First-principles data

Formula, Symmetry, Case, Method, Remark, Result
cadmium cyanamide, "R-3m, No. 166", +1.5% uniaxial deformation along [11-20], PBEsol, -, static relative permittivity 12.3
YScIn2N4, Pmm2, -1% uniaxial strain along [001], PBEsol on HSE06 bands with spin–orbit coupling, -, directionally averaged electron mobility at room temperature 503.6 cm2/V·s; electron mobility along the stress direction at room temperature 684.8 cm2/V·s; average electron mobility perpendicular to the stress at room temperature 413.0 cm2/V·s
ordered Ge0.5Sn2.5C, "Pmm2, No. 25", -, HSE06, without LO-TO splitting, ω_max(Γ) 672 cm-1
PdCu2Ga, "P4/mmm, No. 123", -, r2SCAN, "doubtful: differences from other cells or methods may come from unequal k-meshes, smearings or other settings", lowest q = 0 optical phonon frequency ν_opt (minus sign if imaginary) 126.4 cm-1
BeCdGeS2O2, "C2, No. 5", -, PBEsol, -, "relative permittivity ε_r (electronic contribution, averaged over directions) 5.462; direction-averaged n(0) 2.337"
ordered AgCd0.5Zn1.5GaS4, "P1, No. 1", -, LDA, doubtful: it includes the strain energy of another functional's geometry, formation energy -0.69 eV per atom
Tl2ZrCl4IBr, "Cm, No. 8", -, r2SCAN, -, "relative permittivity ε_r (electronic contribution, averaged over directions) 3.967; direction-averaged n(0) 1.992"
Ti6Al3C2N, Cm, -, optB86b-vdW, -, DOS within ~0.4 eV of E_F 0.460 states/eV per atom
SnBrI3, "P2_1, No. 4", under an applied pressure of 1 GPa, r²SCAN+D3(BJ), doubtful, lowest q = 0 optical phonon frequency ν_opt (minus sign if imaginary) 11.80 cm-1
MgHg2Se2Te, "Imm2, No. 44", -, r2SCAN, without LO-TO splitting, ω_max(Γ) 278 cm-1
MgGa2SiN4, "I-42m, No. 121", under biaxial strain of +1.5% in the (001) plane, PBEsol, without LO-TO splitting, ω_max(Γ) 789 cm-1
Ta6C5, "C2/m, No. 12", -, BEEF-vdW, -, mean atomic volume 12.1 A^3/atom
Mg4TaNbN6, Cm, at 10 GPa, PBEsol, -, "lowest q = 0 optical phonon frequency ν_opt (minus sign if imaginary) 144.5 cm-1; relative permittivity ε_r (electronic contribution, averaged over directions) 6.548; direction-averaged n(0) 2.559"
NbAl2, "Cmmm, No. 65", -, PET-OMat-S (machine-learned potential), -, lowest q = 0 optical phonon frequency ν_opt (minus sign if imaginary) 163.9 cm-1
TaNb2S2Se4, "P3m1, No. 156", -, rVV10, without LO-TO splitting, ω_max(Γ) 354 cm-1
MgBe2Se2S, "Cc, No. 9", -, optB86b-vdW, -, directionally averaged hole effective mass (harmonic mean) 0.487 mₑ; formation energy referenced to the Cc phases of MgBe2Se3 and MgBe2S3 -6.818 meV/atom